Computed values

methyl-terminated amorphous SiO2 with residual OH (2.8 Si-CH3 and 1.4 OH per nm²), a model of SiOCH, reaction aniline → NHPh* + H* (by N-H scission, opening one of the surface's Si-O bonds), supercell area 1.45 nm², p_gas = 10 Pa by transition-state theory on optB88-vdW//r2SCAN+rVV10 (remark: r2SCAN+rVV10 missed its lab check on sticking probabilities; one patch of a glass that a learned potential made; the product can fall back, so it assumes a further step that takes 1 s; the slab may have a lower form) → log10(r_net / s⁻¹) per site at 150 °C, competing reactions neglected -8.2, log10(r_net / s⁻¹) per site at 250 °C, competing reactions neglected -9.2, log10(r_net / s⁻¹) per site at 350 °C, competing reactions neglected -9.9, log10(r_net / s⁻¹) per site at 450 °C, competing reactions neglected -10.4
clean W(110), reaction AlMe3 → C3H8Al* + H* (by C-H scission; AlMe3 = trimethylaluminium) at a full inhibitor layer of butanethiol (bound by BuSH → C4H9* + S* + ½ H2; 2.7 per nm²), supercell area 1.48 nm², p_gas = 10 Pa by transition-state theory on rev-vdW-DF2//r2SCAN+rVV10 (remark: not checked against measurements; its electronic state is in doubt; the inhibitors move aside, over an unknown barrier; with estimated vibrations) → log10(r_net / s⁻¹) per site at 150 °C, competing reactions neglected -6.9, log10(r_net / s⁻¹) per site at 250 °C, competing reactions neglected -6.0, log10(r_net / s⁻¹) per site at 350 °C, competing reactions neglected -5.3
clean Ru(0001), reaction C5H9O2* → C5H9O* + O* at a full inhibitor layer of pivalic acid (bound by tBuCOOH → C5H9O2* + ½ H2; 3.8 per nm²), supercell area of 1.57 nm² by transition-state theory on optB88-vdW//r2SCAN+rVV10 (remark: r2SCAN+rVV10 missed its lab check on layers' densities and losses; faster ways of decomposing weren't searched; the loss may only thin the layer; the product can fall back, so it assumes a further step that takes 1 s; the products may lie far above their lowest places) → log10(r_net / s⁻¹) per site at 150 °C, competing reactions neglected -5.7, log10(r_net / s⁻¹) per site at 250 °C, competing reactions neglected -4.6, log10(r_net / s⁻¹) per site at 350 °C, competing reactions neglected -3.9, log10(r_net / s⁻¹) per site at 450 °C, competing reactions neglected -3.3
amorphous Si3N4, surface groups: 4.3 NH2/nm² + 4.3 NH/nm², reaction Hthd → thd* + H* (by O-H scission, opening one of the surface's Si-N bonds; Hthd = 2,2,6,6-tetramethyl-3,5-heptanedione (enol)), supercell area 2.33 nm², p_gas = 10 Pa by transition-state theory on rev-vdW-DF2//r2SCAN+rVV10 (remark: this method missed its lab check on sticking probabilities; its edge-sharing tetrahedra may be unusually reactive; one patch of a glass that a learned potential made; the product can fall back, so it assumes a further step that takes 1 s; the slab has a lower form; with estimated vibrations) → log10(r_net / s⁻¹) per site at 150 °C, competing reactions neglected -11.0, log10(r_net / s⁻¹) per site at 250 °C, competing reactions neglected -11.8, log10(r_net / s⁻¹) per site at 350 °C, competing reactions neglected -12.4, log10(r_net / s⁻¹) per site at 450 °C, competing reactions neglected -12.8
OH-terminated amorphous HfO2 (6.7 OH nm⁻²), reaction [CHO2]* + HfCl4 → Cl* + [CHO2]HfCl3* at a full inhibitor layer of HCOOH (bound by HCOOH + OH* → CHO2* + H2O; 6.7 per nm²), less one molecule per cell,, supercell area 1.19 nm², p_gas = 10 Pa by transition-state theory on rev-vdW-DF2//r2SCAN+rVV10 (remark: not checked against measurements; from a constrained structure, not a true saddle; in the adsorbed product the ligand only bridges to the surface; one patch of a glass that a learned potential made; other bonds change too; the product can fall back, so it assumes a further step that takes 1 s; with estimated vibrations) → log10(r_net / s⁻¹) per site at 150 °C, competing reactions neglected -1.9, log10(r_net / s⁻¹) per site at 250 °C, competing reactions neglected -4.1, log10(r_net / s⁻¹) per site at 350 °C, competing reactions neglected -5.6
OH-terminated amorphous Al2O3 (7.2 OH nm⁻²), reaction O-H* + HfCp(OMe)3 → O-Hf(C5H5)(OMe)2* + MeOH (HfCp(OMe)3 = (cyclopentadienyl)trimethoxohafnium), supercell area 1.11 nm², p_gas = 10 Pa by transition-state theory on r2SCAN+rVV10 (remark: this method missed its lab check on sticking probabilities; a lower path may exist; one patch of a glass that a learned potential made; the slab has a lower form) → log10(r_net / s⁻¹) per site at 150 °C, competing reactions neglected 4.1, log10(r_net / s⁻¹) per site at 250 °C, competing reactions neglected 4.1, log10(r_net / s⁻¹) per site at 350 °C, competing reactions neglected 4.1, log10(r_net / s⁻¹) per site at 450 °C, competing reactions neglected 4.0
bare TiN(100), reaction PhNMe2 → C8H10N* + H* (by C-H scission, on the surface's metal atoms; PhNMe2 = N,N-dimethylaniline), 1.16 nm² cell, gas at 10 Pa by transition-state theory on rev-vdW-DF2//r2SCAN+rVV10 (remark: this method missed its lab check on sticking probabilities; assumes that the H is carried off) → log10(r_net / s⁻¹) per site at 150 °C, competing reactions neglected -6.8, log10(r_net / s⁻¹) per site at 250 °C, competing reactions neglected -5.9, log10(r_net / s⁻¹) per site at 350 °C, competing reactions neglected -5.2, log10(r_net / s⁻¹) per site at 450 °C, competing reactions neglected -4.7